First-principles data

Formula  Space group  Theory  Result
Mg2CuN  Cmcm  r²SCAN  C11 182 GPa; C12 54.1 GPa; C13 43.0 GPa; C22 90.6 GPa; C23 49.0 GPa; C33 179 GPa
C14H19NO5  P1  r2SCAN+rVV10  C24 1.0 GPa; C25 -1.9 GPa; C26 0.3 GPa; C34 0.8 GPa; C35 -3.1 GPa; C36 -3.0 GPa
CsGaHP3O10  P2/c  r²SCAN  C46 -8.1 GPa
TiZn2Al5  C2/m  r²SCAN  C44 65.7 GPa; C55 52.0 GPa; C66 40.2 GPa; C15 -32.1 GPa; C25 -17.8 GPa; C35 -23.7 GPa
FeOF  P42/m  r2SCAN+U  C16 -0.6 GPa
La2NiBi4  P-4m2  r2SCAN+rVV10  C11 110 GPa; C12 62.9 GPa; C13 34.8 GPa; C33 89.5 GPa; C44 26.5 GPa; C66 52.1 GPa
BaAuS6  P-1  r2SCAN+rVV10  C11 101 GPa; C12 8.8 GPa; C13 21.5 GPa; C22 67.2 GPa; C23 8.9 GPa; C33 39.0 GPa
BaCaGa3  Cmcm  r²SCAN  C44 23.4 GPa; C55 26.5 GPa; C66 27.2 GPa